Simulation summary

TaWMn4Al4Si8 [Cmmm], double counting: fixed, bands: pbesol, kelvin: 600
functional: PBEsol+DMFT at 600 K with a fixed double counting
DMFT magnetic-ion character of the band-edge states (lesser of the two edge values, 0 if there is no gap or a broad band defines it): 0.00 %

NiMnLiGe [F-43m]
functional: r2SCAN meta-GGA
max. atomic moment: 3.74 μB
magnetization: 0.95 T
absolute spin polarisation at the Fermi level: 98 %
E(lowest non-FM order) − E(FM): 197 meV per magnetic atom

HfOsB2 [Pnma]
functional: r2SCAN meta-GGA
net spin moment: 0.00 μB per atom

V₃MgLi₆O₃H₆F₂₃ [R3], start: r²SCAN
functional: G0W0 from r2SCAN
lowest direct r2SCAN+G0W0 bandgap: 9.13 eV
offset of the smallest direct gap above the band gap in G0W0 starting from r2SCAN: 0.00 eV